Simulation summary

* a-InGaZnO$_{4}$ obtained at a quenching rate of 270 K ps⁻¹, In atom (neighbours O at 2.03, 2.18, 2.19, 2.20, 2.23 and 2.28 Å; nearest metal Ga at 3.11 Å; 4.41 Å from the defect) at an O vacancy with one H 3.7 Å away (charge 0; as H on metal; the missing O was bonded to 2 In and 1 Ga; the metals nearest to the vacant site are In at 2.0 Å, Zn at 2.2 Å, Zn at 2.6 Å, Zn at 2.7 Å and Ga at 2.9 Å): LAK on r2SCAN geometries (remark: a learned potential made the glass; it may ionize in a larger cell) s-like net spin within the atom's PAW radius 0.003 electrons, p contribution to the atom's net spin in its projector augmented-wave (PAW) sphere 0.002 electrons, spin-up minus spin-down d occupation in the atom's PAW sphere 0.000 electrons